Simulation summary

1. BaGeO2S (Cmcm, No. 63): r2SCAN computed min. direct gap 3.40 eV
2. YCuSnSe3 (Cmcm, No. 63): HSE06 computed min. direct gap 2.03 eV, computed energy gap including spin-orbit interaction 1.63 eV, computed minimum vertical band gap in the presence of SOC 1.97 eV
3. Mg(VO)2(PO4)2 (C2/m, No. 12): HSE06 computed min. direct gap 3.78 eV
4. KAc(NH2)4 (C2/c, No. 15): HSE06 computed min. direct gap 3.79 eV, computed energy gap including spin-orbit interaction 3.71 eV, computed minimum vertical band gap in the presence of SOC 3.74 eV
5. CsRb2KBr4 (P2/m): HSE06 computed min. direct gap 5.47 eV, computed energy gap including spin-orbit interaction 5.30 eV, computed minimum vertical band gap in the presence of SOC 5.30 eV
6. HgBrCl (P21/m): HSE06 computed min. direct gap 3.57 eV, computed energy gap including spin-orbit interaction 3.31 eV, computed minimum vertical band gap in the presence of SOC 3.48 eV
7. AgSbS (Pnma, No. 62): HSE06 computed min. direct gap 0.86 eV, computed energy gap including spin-orbit interaction 0.70 eV, computed minimum vertical band gap in the presence of SOC 0.79 eV
8. TlCaScCl6 (P-31c, No. 163): HSE06 computed min. direct gap 4.59 eV, computed energy gap including spin-orbit interaction 4.39 eV, computed minimum vertical band gap in the presence of SOC 4.48 eV
9. CaIn2F8 (C2/m, No. 12): HSE06 computed min. direct gap 6.43 eV, computed energy gap including spin-orbit interaction 6.41 eV
10. ordered BaTe0.25Se0.75 (Pmmm, No. 47): HSE06 computed min. direct gap 2.55 eV, computed energy gap including spin-orbit interaction 2.35 eV, computed minimum vertical band gap in the presence of SOC 2.35 eV
11. BaInBrCl2 (P2_1/m, No. 11): HSE06 computed min. direct gap 4.03 eV, computed energy gap including spin-orbit interaction 3.97 eV
12. CsIn3Br8 (P-3m1): HSE06 computed min. direct gap 3.01 eV, computed energy gap including spin-orbit interaction 2.67 eV
13. GaSeI (Pca2_1, No. 29): HSE06 computed min. direct gap 2.93 eV, computed energy gap including spin-orbit interaction 2.64 eV, computed minimum vertical band gap in the presence of SOC 2.64 eV
14. Li5CrCl8 (Cmmm): HSE06 computed min. direct gap 4.34 eV
15. CmHO (F-43m, No. 216): HSE06 computed min. direct gap 4.02 eV, computed energy gap including spin-orbit interaction 3.38 eV
16. CsHoBeS3 (Cmcm, No. 63): HSE06 (remark: 4f levels left out) computed min. direct gap 3.59 eV